At the optB88-vdW//rev-vdW-DF2 level, ScCl2* on ScSi(010) (Sc/Si termination, cell with c < a < b) (remark: the same calculation in rev-vdW-DF2 missed its lab check) shows an E_f [reference phases: Sc(s), HCl(g), H2(g)] of -5.36 eV.
According to r2SCAN on HSE06 geometries, a C-on-Si substitution in alpha-quartz silicon dioxide (charge +1, spin 1/2, about C1 symmetry, nucleus: Si with 4 O at 1.61 to 1.62 Å, 4.18 Å from the atom with the most spin) (remark: the isotropic part lacks core polarization) has a ²⁹Si a_iso of 1.43 MHz and a ²⁹Si anisotropic HFCC A_aniso (A∥ = A_iso + 2A_aniso) of -0.16 MHz.
According to ωB97M-V/SMD//B3LYP-D4 with no outer waters, [CrO2F(OH)](aq) (tetrahedral configuration, multiplicity 1) has a bond order between chromium and fluorine from Wiberg analysis of 0.64, a lowest chromium–oxido Wiberg bond order of 1.83, a largest Wiberg bond order between Cr and an oxo ligand of 1.85 and a Wiberg bond order of the Cr–hydroxide bond of 0.94.
According to r2SCAN with HSE06 band edges, a C-on-O substitution in rutile stannic oxide (under the most favourable growth conditions for the dopant, Δμ_C = 0 eV and Δμ_O = -2.81 eV relative to the elemental phases) (remark: an unsure finite-size correction; not checked against measurements) has a formation energy (charge +6, Fermi level at VBM) of -6.14 eV, a formation energy (charge +5, Fermi level at VBM) of -4.72 eV, a formation energy (charge +4, Fermi level at VBM) of -4.14 eV and a formation energy for E_F in the middle of the band gap of 1.56 eV.
At the RPBE level, B substituting for Si at the metastable form of the coincidence interface of tetragonal MoSi2(110) with O-terminated α-quartz SiO2(0001) (one solute atom per 1.59 nm², matched at 9:7 surface cells, rotated by 19°, SiO2 strained by 4.4% and 4%) (remark: not checked against measurements; an idealized interface, with no sites tried inside the SiO2; the partner has distorted; the clean interface may be only metastable; the solute relaxes over 1 Å off that site) shows a minimum segregation energy over all sites, relative to a substitutional site in bulk MoSi2 (negative if bound) of -1.21 eV.
At the r2SCAN+rVV10 level, a free-standing (111) film of 5 cation layers cut from polar orthorhombic (Pca21) ZrO2 (polar axis c, at -1.5% biaxial strain, bare) (remark: not checked against measurements; the k-mesh can miss a band edge) shows an E_ea relative to the bulk conduction-band edge (positively polarised face) of 1.92 eV and a χ (bulk CBM, P⁻ surface) of 3.89 eV.
According to HISS + transition-state theory with r2SCAN prefactors, H_i in a-In-Ga-O (In:Ga = 1:5) (180-atom model no. 4) (remark: a learned potential made the glass; the activation energy is too high, to judge by measurements) has a log₁₀(D / cm² s⁻¹) at 100 °C for E_F = E_CBM, including trapping at q = -1 of -22.9, a log₁₀(D / cm² s⁻¹) at 200 °C for E_F = E_CBM, including trapping at q = -1 of -18.2, a log₁₀(D / cm² s⁻¹) at 300 °C for E_F = E_CBM, including trapping at q = -1 of -15.1 and a log₁₀(D / cm² s⁻¹) at 400 °C for E_F = E_CBM, including trapping at q = -1 of -13.0.
At the r2SCAN+rVV10 level, the TiC(100)-supported Co_6 cluster (bare support) (most stable of the structures adsorbed flat) shows a shortest Co-Co internuclear distance in the cluster of 2.22 Å, a nearest-neighbour distance to surface C of 1.87 Å, a Bader charge transfer from the cluster to the support (positive when the cluster loses electrons) of 0.62 e, a net Hirshfeld spin moment of the cluster of 11.8 μB and a cluster–support adhesion energy, E_adh (gas-phase cluster fixed in the adsorbed geometry as reference, positive for binding) of 12.69 eV.
According to hybrid DFT (HSE06), a N interstitial defect in 4H-carborundum (most stable configuration on the diffusion path) (remark: a rival form or path lies close; not checked against measurements) has a relaxation volume in charge state -1 with the Fermi level at the valence band maximum of 10.5 Å^3 and a defect relaxation volume in charge state -1 at E_F = E_CBM of 10.2 Å^3.
At the DFT (r2SCAN) level, a Ga atom (bonded to 4 O; 2.28 Å from the defect) at interstitial H (charge -1; as H on metal; nearest metals Ga at 1.6 Å, Ga at 2.3 Å, In at 2.5 Å, Ga at 3.0 Å and Ga at 3.2 Å) in InGaZnO4 quenched into the amorphous state at 270 K ps⁻¹ (remark: not checked against measurements; a learned potential made the glass; usually not the lowest form at this charge; without the cell's charged background, about 0.2 eV higher per unit of positive charge; with the core hole its sign may differ) shows an initial-state Ga 1s core-level binding energy shift relative to the Ga average in the defect-free film of 0.41 eV and an initial-state Ga 1s core-level binding energy shift relative to the same atom in the defect-free structure of 0.10 eV.
According to LDA on r2SCAN+rVV10 geometries, a free-standing wurtzite (P6_3mc) AlN(10-10) slab with 6 cation layers (2 adsorbed HF per face in a 2×1 cell (31 Å²)) (remark: not checked against measurements; sensitive to the arrangement of H) has a magnitude of the vacuum-level step across the film of 0.01 eV.
According to ωB97M-V/C-PCM//B3LYP-D4, aqueous-phase rupture of the Ga–N linkage in Ga(OH)2(H2O)-NHGa(OH)2(H2O), a cluster mimicking GaN, by HF2⁻ in the presence of NH4⁺ (extra explicit H2O: 3, etchant: 1 mol/L, preassociated, pathway: metal binds incoming ligand first) (remark: this method missed its lab check; includes the metal's uptake of water; the metal may hold too few waters; forms with a further bridge, which can be much lower, were left out) has a Gibbs free energy of the product complex relative to the separated reactants at 25 °C of -33.6 kJ mol⁻¹.
According to HSE06 on r2SCAN+rVV10 geometries, Y- and Ta-codoped o-ZrO2 (Pca2₁), Y at 12.5% and Ta at 12.5% of the cation sublattice (zero external stress, one special quasi-random Zr24Y4Ta4O64 cell, domain-wall-free switching with interchange of the spacer and polar layers) (remark: another path to the same state is lower) has a calculated energy gap (at the transition state) of 5.74 eV.
At the r2SCAN+rVV10 level, the reaction [C6H5N]H* + InMe3 → [C6H5N]InMe2* + CH4 (InMe3 = trimethylindium) at a full inhibitor layer of aniline (bound by aniline → C6H6N* + ½ H2; 2.6 per nm²) on pristine Mo(110) (surface cell area 1.54 nm²) shows a TS bond length of the reacting H–C pair of 1.46 Å, a TS bond length of the reacting In–N pair of 2.33 Å, a TS bond length of the reacting N–H pair of 1.35 Å and a TS bond length of the reacting In–C pair of 2.45 Å.
According to ωB97X-D3(BJ), the first-order saddle point on the gas-phase potential energy surface for Al(CH3)3 + Si(OH)(OSiH3)3 → Al(CH3)2(OH) + Si(CH3)(OSiH3)3 (singlet path; second reactant: a molecular model of a lone silanol; surface modeled: silica) has a Si···C separation in the nascent bond of 1.95 Å and a MBO of the forming Si–C bond of 0.99.
According to binary-encounter-Bethe (BEB) theory on Hartree-Fock orbitals with an ωB97M-V threshold, gaseous (SiH3)2O (name: disiloxane) (remark: not checked against measurements) has a total electron impact ionisation cross-section at 100 eV of 8.88 Å², a total electron impact ionisation cross-section at 200 eV of 6.90 Å², a total electron impact ionisation cross-section at 500 eV of 3.98 Å² and a total electron impact ionisation cross-section at 1000 eV of 2.39 Å².